Q: What does r2SCAN with HSE06's shift give for a-Ge7Sb12Se81 (remark: a learned potential made the glass)?
A: The refractive index at 1550 nm is 2.748.

Q: What does r2SCAN with HSE06's shift give for a-Ge28Se39Te33 (remark: a learned potential made the glass)?
A: The refractive index at 1550 nm is 3.176.

Task: estimate the r2SCAN with HSE06's shift result for a-Ga15Ge46Te39 (remark: a learned potential made the glass).
Answer: refractive index at 1550 nm 4.237

Task: estimate the r2SCAN with HSE06's shift result for a-As12Ge33Se55 (remark: a learned potential made the glass).
Answer: refractive index at 1550 nm 2.875

Task: estimate the r2SCAN with HSE06's shift result for a-As25Ge28Se47 (remark: a learned potential made the glass).
Answer: refractive index at 1550 nm 2.976

Task: estimate the r2SCAN with HSE06's shift result for amorphous Ge28S43Te22Se7 (remark: a learned potential made the glass).
Answer: refractive index at 1550 nm 2.543

Q: What does r2SCAN with HSE06's shift give for a-Ge45S26Se29 (remark: a learned potential made the glass)?
A: The refractive index at 1550 nm is 2.960.

Q: What does r2SCAN with HSE06's shift give for amorphous Ge42Se58 (remark: a learned potential made the glass)?
A: The refractive index at 1550 nm is 2.887.

Q: What does r2SCAN with HSE06's shift give for amorphous As22Ge11Se42Te25 (remark: a learned potential made the glass)?
A: The refractive index at 1550 nm is 3.047.

Q: What does r2SCAN with HSE06's shift give for a-Ge5Se43Te52 (remark: a learned potential made the glass)?
A: The refractive index at 1550 nm is 4.059.

Task: estimate the r2SCAN with HSE06's shift result for a-As40Se29Te31 (remark: a learned potential made the glass).
Answer: refractive index at 1550 nm 3.596

Task: estimate the r2SCAN with HSE06's shift result for a-Ge25Sb34Se34Te7 (remark: a learned potential made the glass).
Answer: refractive index at 1550 nm 4.400

Q: What does r2SCAN with HSE06's shift give for a-As24Sb16Se60 (remark: a learned potential made the glass)?
A: The refractive index at 1550 nm is 3.082.

Task: estimate the r2SCAN with HSE06's shift result for a-As27Ge9Se54Si10 (remark: a learned potential made the glass).
Answer: refractive index at 1550 nm 2.611

Q: What does r2SCAN with HSE06's shift give for amorphous As22Ge10Sb10Te58 (remark: a learned potential made the glass)?
A: The refractive index at 1550 nm is 4.686.

Task: estimate the r2SCAN with HSE06's shift result for a-Sb27Se54Si19 (remark: a learned potential made the glass).
Answer: refractive index at 1550 nm 2.885

Task: estimate the r2SCAN with HSE06's shift result for amorphous Ge21S44Te35 (remark: a learned potential made the glass).
Answer: refractive index at 1550 nm 2.888

Q: What does r2SCAN with HSE06's shift give for a-As17S9Sb50Se24 (remark: a learned potential made the glass)?
A: The refractive index at 1550 nm is 4.587.

Q: What does r2SCAN with HSE06's shift give for a-As7Ge15Se78 (remark: a learned potential made the glass)?
A: The refractive index at 1550 nm is 2.522.

Task: estimate the r2SCAN with HSE06's shift result for a-In14Se19Te67 (remark: a learned potential made the glass).
Answer: refractive index at 1550 nm 4.274

Task: estimate the r2SCAN with HSE06's shift result for amorphous Sn13Te87 (remark: a learned potential made the glass).
Answer: refractive index at 1550 nm 5.155

Q: What does r2SCAN with HSE06's shift give for a-As13Ge22Te65 (remark: a learned potential made the glass)?
A: The refractive index at 1550 nm is 4.364.

Q: What does r2SCAN with HSE06's shift give for a-As22S19Sb18Se41 (remark: a learned potential made the glass)?
A: The refractive index at 1550 nm is 2.963.

Task: estimate the r2SCAN with HSE06's shift result for a-As22In17S61 (remark: a learned potential made the glass).
Answer: refractive index at 1550 nm 2.506

Task: estimate the r2SCAN with HSE06's shift result for a-Ge37S6Se28Te29 (remark: a learned potential made the glass).
Answer: refractive index at 1550 nm 3.270

Task: estimate the r2SCAN with HSE06's shift result for a-Ga10S32Sn8Te50 (remark: a learned potential made the glass).
Answer: refractive index at 1550 nm 3.958

Task: estimate the r2SCAN with HSE06's shift result for a-S44Se18Si14Te24 (remark: a learned potential made the glass).
Answer: refractive index at 1550 nm 2.793

Q: What does r2SCAN with HSE06's shift give for a-Ge18P7Te75 (remark: a learned potential made the glass)?
A: The refractive index at 1550 nm is 4.580.

Q: What does r2SCAN with HSE06's shift give for a-Ge17Se74Te9 (remark: a learned potential made the glass)?
A: The refractive index at 1550 nm is 2.683.

Task: estimate the r2SCAN with HSE06's shift result for a-Ge34Sb30Te36 (remark: a learned potential made the glass).
Answer: refractive index at 1550 nm 5.262

Task: estimate the r2SCAN with HSE06's shift result for amorphous Ge40Se38Te22 (remark: a learned potential made the glass).
Answer: refractive index at 1550 nm 3.586

Task: estimate the r2SCAN with HSE06's shift result for amorphous As43Se57 (remark: a learned potential made the glass).
Answer: refractive index at 1550 nm 2.896